Calculated properties

- AlMe2Cl adsorbed on Ir(111), with a quarter layer of O in fcc hollows (2×2), non-dissociative adsorption, θ = 0.98 nm⁻²: rev-vdW-DF2 (remark: at best metastable, as a reacted form is lower in r2SCAN+rVV10) shortest bond from adsorbate Al to surface O 1.86 Å
- [AlMe2Cl]2 adsorbed on hydroxylated α-Al2O3(0001), with 15.3 bridging OH per nm², non-dissociative adsorption, θ = 0.73 nm⁻²: r²SCAN+rVV10 (remark: partly dissociated, with a bond stretched by over 18%) shortest bond from adsorbate Al to surface O 1.89 Å, shortest hydrogen bond (O-H···Cl, from the surface's H to the acceptor) 2.19 Å, largest change in Al-Cl bond length on adsorption 3.457 Å, largest change in Al-C bond length on adsorption 0.046 Å
- AlMe2(OiPr) adsorbed on Ru(0001), with a quarter layer of O in hcp hollows (2×2), non-dissociative adsorption, θ = 0.99 nm⁻²: rev-vdW-DF2 shortest bond from adsorbate Al to surface O 1.88 Å
- AlMe2Cl adsorbed on GaN(0001), with OH on three in four of the top Ga atoms and H2O on the rest, non-dissociative adsorption, θ = 0.95 nm⁻²: r²SCAN+rVV10 (remark: the slab has an unscreened polarization field; the surface is metastable, as it has a lower form) shortest bond from adsorbate Al to surface O 1.87 Å, shortest hydrogen bond (O-H···Cl, from the surface's H to the acceptor) 2.25 Å, largest change in Al-Cl bond length on adsorption 0.122 Å, largest change in Al-C bond length on adsorption 0.031 Å